At the r2SCAN level, monoclinic In3Zr7 (C2/m) shows an absorption cross section per unit volume of a small sphere in water from 400 to 700 nm of 15 μm²/μm³ and an absorption cross section per unit volume of a small sphere in water from 700 to 1350 nm of 4.8 μm²/μm³.
According to r2SCAN, tetragonal InPd6Sc (P4/mmm) has an electric field gradient Vzz at Sc of -0.11 ×10²¹ V/m², a Sc-site field-gradient asymmetry parameter of 0.00, a size of the Sc NMR quadrupolar coupling CQ of 0.596 MHz, a max. NQR freq. (Sc) of 0.128 MHz and an electric field gradient Vzz at In of -0.01 ×10²¹ V/m².
According to r2SCAN+rVV10, triclinic C2H6MnO6P2 (P-1) has an average Mn Bader charge of 1.61 e, an average H Bader charge of 0.26 e, an average C Bader charge of -0.68 e, an average P Bader charge of 3.66 e and an average O Bader charge of -1.52 e.
At the r2SCAN+rVV10 shifted to the HSE06 gap level, triclinic C7H9NO6S (P-1) shows a photon energy at which the direct absorption coefficient reaches 1 μm⁻¹ of 4.41 eV, a theoretical E_onset − Eg of 0.13 eV, a photon energy at which the direct absorption coefficient reaches 10 μm⁻¹ of 4.78 eV, an α_dir(589 nm) of 0.00 per μm and a theoretical maximum power conversion efficiency of a 0.5 μm thick solar cell from direct absorption of 0.0 %.
According to r2SCAN, monoclinic AlIn2MnS6 (C2/c) has a maximum spin moment within an atomic sphere of 3.69 Bohr magnetons.
At the r2SCAN level, CaSnB12 (Fm-3m) shows a Pugh's ratio B/G of 1.82, a speed of longitudinal sound waves of 9.02 km/s, a transverse speed of sound of 5.08 km/s, an average sound speed v_avg of 5.65 km/s, a Debye temperature TD of 772 K and a minimum lattice thermal conductivity κ_min of 2.2 W/(m K).
According to r2SCAN, orthorhombic CaO4Sn2 (Imma) has a me* along a of 0.42 m₀, an electron effective mass along b of 0.73 m₀ and a me*[001] of 0.75 m₀.
According to r2SCAN, Mg8Ni2In3 (Cmmm) has an optical dielectric constant (real part, 633 nm) of -13 and an Im(ε) at 633 nm of 24.
At the r2SCAN level, cubic AgAuInSc (F-43m) shows a single-crystal elastic constant C11 of 117 GPa, a single-crystal elastic constant C12 of 102 GPa and a single-crystal elastic constant C44 of 63.1 GPa.
At the r2SCAN level, rhombohedral LaPt3 (R-3m) shows a lanthanum 5d density of states at the Fermi energy per eV per lanthanum atom of 0.51, a lanthanum 4f density of states at the Fermi energy per eV per lanthanum atom of 0.075 and a platinum 5d density of states at the Fermi energy per eV per platinum atom of 0.67.
At the r2SCAN level, VNiRhPt (I-4m2) shows an optical dielectric constant (real part, 633 nm) of 6.8 and an Im(ε) at 633 nm of 53.
According to r2SCAN, orthorhombic AsMnSe (Pmn21) has a log-log slope of magnetic moment versus volume of 0.64 and an incompressibility K of 59.8 GPa.
At the r2SCAN level, orthorhombic AuTi4Zn3 (Pmma) shows an average Bader volume of Ti of 12.0 Å3, an average Bader volume of Au of 24.9 Å3 and an average Bader volume of Zn of 17.8 Å3.
According to r2SCAN, Hf6C3ON2 (C2/m) has a wavelength of the reflectance dip of 410 nm and a reflectance at the local minimum of the reflection spectrum of 19 %.
At the r2SCAN level, orthorhombic C4PdSc3 (Immm) shows a theoretical bandgap energy of 0.00 eV.
According to r2SCAN+rVV10, LiSrScBr6 (P-31c) has a VB1–VB2 splitting of 0.00 eV.